Calculated properties

CoTa<sub>6</sub>W<sub>5</sub> (Immm) by DFT (PBEsol) => Debye temperature from elastic constants 322.7 K